Compound & Space group & Functional & Mean distance from Hf to its 12 nearest neighbours [Å] \\
\hline
ordered Hf$_{0.75}$Ti$_{0.25}$Si$_{0.5}$Ge$_{0.5}$ & Fmmm & PBEsol & 2.910 \\
ordered Hf$_{0.5}$Ti$_{0.5}$B$_{2}$ & Immm & PBE & 2.460 \\
Y3Hf & Imm2 & PBEsol & 3.397 \\
HfScGaAl & Imma & PBE & 2.991 \\